At the HSE06 ΔSCF on r²SCAN+rVV10 geometries level, a surface Hf atom (bonded to 5 O, and to Cl of the adsorbate; 0.6 Å below the adsorbate-free surface's top heavy atom) beside intact adsorbed HfCl4 on clean monoclinic HfO2(001) slab (coverage 0.95 per nm²) (remark: its lab check passed, but had no case like this; the surface is metastable, as it has a lower form; partly dissociated, with a bond stretched by over 18%; its calibration, in a metal, may not carry over; a bond of the surface opens; less sure for a transition metal in a compound) shows a Hf 4f7/2 BE (vs. E_vac of the adsorbate-free surface, one-point calibration to experiment) of 22.33 eV.